DFT results

The (11-20) surface of Sc3TiO6 in R-3 was studied in r2SCAN, where its surface energy equals 1.34 J/m2.

Within r2SCAN+rVV10, the (310) surface of SF6 in C2/m is found to have a surface energy of 0.10 J/m2.

TaMn2B4 in Immm was studied in r2SCAN, where its density equals 8.98 g/cm³, its energy above competing phases equals -13 meV/atom, its cohesive energy equals 6.17 eV/atom and its states at Fermi level equals 0.24 per eV per atom.

spinel CoFe2O4 in Fd-3m was studied in HSE06, where its largest atomic moment equals 4.04 μB, its magnetisation equals 1.09 T and its lead of parallel spins over the best other order equals -90 meV per magnetic atom. Experimentally, it has a saturation magnetisation of 0.53 T (spinel, 300 K).

KCaBO3 in C2/c was studied in HSE06, where its calculated band gap equals 5.24 eV.

Within G0W0 with spin-orbit coupling, Ga2GeTe in I-42d is found to have a calculated band gap of 1.01 eV.

Within G₀W₀@HSE06, cesium thorium selenide (Cs2Th2Se5) in Cmce is found to have a least direct gap by G0W0 from HSE06 of 2.02 eV and an excess of the least direct gap over the band gap by G0W0 from HSE06 of 0.03 eV.

calcium neodymium niobium oxide (Ca2NdNbO6) in P21 was studied in derived from HSE06 under pressure (with r2SCAN's cells and pressures) (remark: 4f levels left out), where its fall in the excess of the least direct HSE06 gap over the band gap for 1% more volume equals 2.3 meV.